First-principles data

compound & symmetry & system & functional & remark & result \\
\hline
wurtzite AlN & P63mc & S on N's site next to a vacancy of N, in the lowest form on its migration path & DFT-HSE06 & the pair may not be bound; a rival form or path lies close; not checked against measurements & V_rel (q = +2, EF = VBM) 11.4 Å³; relaxation volume in charge state +2 with the Fermi level at the conduction band minimum 25.4 Å³ \\
initially unpassivated NiAl(110) with nitrogen adsorbed to an areal density of 17.3 atoms/nm² & - & reaction N(g) → N(surface), simulation cell with a 0.92 nm² cross-section parallel to the surface & rev-vdW-DF2//r²SCAN+rVV10 & r2SCAN+rVV10 missed its lab check; a rebuilt layer, which a real surface needn't reach & integral reaction energy at this coverage, averaged from zero coverage -5.63 eV \\
reaction NiCl2(AsH3)(g) + e⁻ → NiCl(AsH3)⁺(g) + Cl(g) + 2e⁻ & - & - & B2GP-PLYP-D3(BJ)//ωB97X-D3(BJ) & not checked against measurements & thermochemical reaction threshold ΔE(0 K) 11.14 eV \\
CH3CH(CH3)O on Al-terminated γ-TiAl(110) & - & - & RPBE//rev-vdW-DF2 & the same calculation in rev-vdW-DF2 missed its lab check & formation energy (gas-phase references: CH4, H2O, H2) 1.84 eV \\